{"formula": "InGaPAs", "sg": "#156", "case": "under an applied pressure of 3 GPa", "xc": "DFT-PBEsol", "remark": "without LO-TO splitting", "highest optical phonon frequency at Γ [cm⁻¹]": 332}
{"formula": "In₃Al₂AsSb₄", "sg": "#160", "xc": "LAK", "remark": "doubtful: the gap is so narrow that the bands may be crossed or inverted", "computed min. direct gap [eV]": 0.120}